First-principles data

formula	space group	system	functional	remark	result
zinc-blende SiC (3C, F-43m) with 3.12% Ge substitution on the C sublattice (1.5×10²¹ dopants/cm³)	-	periodic array of neutral dopants, at the undoped r2SCAN lattice, no spin-orbit coupling	LAK on r2SCAN geometries	not checked against measurements	dopant scattering potential for electrons (rms matrix element times cell volume, between states 1.44 Å⁻¹ apart and 0.00 eV from the band edge) 70 eV Å³
free pair of neutral iron and arsenic atoms	-	lowest electronic state found, head-on collision, by centre-of-mass energy	scalar-relativistic Hartree-Fock	not checked against measurements	distance of closest approach (at 3 eV) 1.863 Å; distance of closest approach (at 10 eV) 1.570 Å; distance of closest approach (at 30 eV) 1.292 Å; distance of closest approach (at 100 eV) 1.016 Å; distance of closest approach (at 300 eV) 0.785 Å; distance of closest approach (at 1000 eV) 0.550 Å
HfO2	P42/nmc	Si on O's site	DD-RSH-CAM	this charge state isn't settled	distance from the Si atom to its nearest neighbour, O (charge +6) 1.70 Å; displacement of the Si atom from the lattice site (charge +6) 2.51 Å; distance from the Si atom to its nearest neighbour, Hf (charge -2) 2.44 Å; displacement of the Si atom from the lattice site (charge -2) 0.61 Å
Y-doped m-Hf0.5Zr0.5O2 (P21/c), 12.5 cat% Y, with 3.12% compensating O vacancies	-	clamped to the polar phase's (001) plane at +2% biaxial strain, in its own lowest orientation, one quasi-random Hf14Zr14Y4O62 cell	r2SCAN+rVV10	-	density 7.506 g/cm³; effective polar phonon frequency 337 cm-1
otherwise clean Ge(001)-2×1	-	reaction SiH2* → Si* + H2(g) (elimination from an adsorbed fragment; the group's H leaves with one of its own H atoms) bridging neighbouring atoms of two dimers in one row (Ge and Ge), 2.56 nm² cell	HSE06-D3(BJ)//r2SCAN+rVV10	not checked against measurements	activation barrier 1.95 eV; reverse barrier (from the adsorbed products) 0.89 eV
Br adsorbed on clean Ru(0001), coverage 4.0 nm⁻²	-	0.76 nm² cell	r2SCAN+rVV10	-	mean Bader charge before the modification (surface Ru bonded to 1 Br of the added atoms) -0.06 e; mean Bader charge after the modification (surface Ru bonded to 1 Br of the added atoms) 0.07 e; mean length of the intact back bonds to Ru before the modification (surface Ru bonded to 1 Br of the added atoms) 2.656 Å; mean length of the intact back bonds to Ru after the modification (surface Ru bonded to 1 Br of the added atoms) 2.660 Å
gaseous ClOF	-	name: fluorooxochlorine	ωB97M-V//ωB97X-D3(BJ)	not checked against measurements	vertical ionization energy 10.82 eV; adiabatic ionization energy 10.65 eV; vertical electron affinity 0.47 eV; adiabatic electron affinity 2.98 eV; anion vertical detachment energy 4.43 eV
Ti at the Σ13 (431)[-111] symmetric tilt grain boundary in fcc Cu	-	substituting for Cu 2.4 Å from the boundary plane, one solute atom per 0.98 nm²	r2SCAN	this method missed its lab check	segregation energy from a substitutional site in bulk Cu (negative if bound) -0.21 eV
cubic Ta	No. 229	vacancy-mediated migration of Ti, on Ta's site, paired with a vacancy of Ta	r2SCAN	-	Bader charge of Ti (at the transition state) 1.06 e; magnetic moment of Ti (at the transition state) 0.0 μB; relaxation volume (at the transition state) -8.0 Å³; shortest Ti-Ta distance (at the transition state) 2.83 Å
non-crystalline In-Ga oxide of metal composition In:Ga = 1:1	-	In atom (neighbours O at 2.04, 2.06, 2.09 and 2.23 Å; H at 1.87 Å; nearest metal Ga at 3.00 Å; 1.87 Å from the defect) at an O vacancy holding one H (charge +1; as H on metal; the missing O was bonded to 3 In; nearest metals In at 2.0 Å, In at 2.1 Å, In at 2.5 Å, Ga at 3.2 Å and In at 3.5 Å)	r2SCAN	such values missed their lab check, which had only other elements; a learned potential made the glass	quadrupole coupling C_Q of ¹¹⁵In 250 MHz; field-gradient asymmetry η 0.21
hydrogen-passivated silicon (001) 2×1 surface having SB steps without rebonded edge atoms	-	reaction PH3(g) + H* → PH2* + H2(g) (exchange with a surface group; the two bonds swap partners) at a surface Si atom at a step's edge, 4.73 nm² cell	HSE06-D3(BJ)//r2SCAN+rVV10	not checked against measurements	adsorption energy before reaction (negative if bound) -0.30 eV; reaction energy (from the separated reactants to the separated products) -0.22 eV; reaction energy (from the separated reactants to the adsorbed products, before desorption) -0.27 eV; desorption energy of the gaseous product 0.06 eV
reaction HI* → H* + I* on Al/Ni-terminated NiAl(110) precovered with 10.7 O per nm²	-	0.94 nm² cell	harmonic transition-state theory on optB88-vdW//rev-vdW-DF2	the same calculation in rev-vdW-DF2 missed its lab check on clean surfaces' barriers; the surface itself rearranges; the saddle is mainly another motion than the bond's breaking	log10 of the backward rate constant in s⁻¹ (300 °C, per site at unit coverages) 2.0
tantalum atom replacing tungsten next to a missing sulfur atom in a free-standing 2H-WS2 monolayer	-	-	rev-vdW-DF2	a lower bound, as the guest's own compounds aren't counted; not checked against measurements	formation energy when neutral (W-rich, with Ta from bcc Ta) 1.25 eV; formation energy when neutral (S-rich, with Ta from bcc Ta) 0.00 eV
amorphous SiO2 with 4.1 OH/nm²	-	reaction O-[C3H9Si]* + SiH(NMe2)3 → O-SiH(NMe2)2* + [C3H9Si]NMe2 (SiH(NMe2)3 = tris(dimethylamino)silane) at a full inhibitor layer of (dimethylamino)trimethylsilane (bound by SiMe3(NMe2) + H* → SiC3H9* + C2H7N; 2.8 per nm²), less one molecule per cell,, 1.45 nm² cell	r2SCAN+rVV10	one patch of a glass that a learned potential made; the slab has a lower form	reacting Si-N distance at the transition state (shorter of two) 1.91 Å; reacting Si-N distance at the transition state (longer of two) 1.93 Å; reacting Si-O distance at the transition state (shorter of two) 2.26 Å; reacting Si-O distance at the transition state (longer of two) 2.27 Å
[Zn(H2PO4)(H2O)5]+ in water	-	octahedral, singlet, ligand bound by 1 phosphoryl O, protonated at phosphoryl O ×2; ligand, in any protonation state: phosphate	ωB97M-V/SMD//B3LYP-D4 with no outer waters	-	Wiberg bond order from Zn to the ligand's phosphoryl O 0.14; lowest Wiberg bond order from Zn to water 0.10; highest Wiberg bond order from Zn to water 0.11
gas-phase reaction PtCp2 → PtCp + Cp	-	-	a collision-limit estimate on ωB97M-V//PBE0-D3(BJ)	not checked against measurements	log10 of an upper bound on the high-pressure rate constant in s⁻¹ (200 °C) -16.2; log10 of an upper bound on the high-pressure rate constant in s⁻¹ (300 °C) -9.7; log10 of an upper bound on the high-pressure rate constant in s⁻¹ (400 °C) -5.2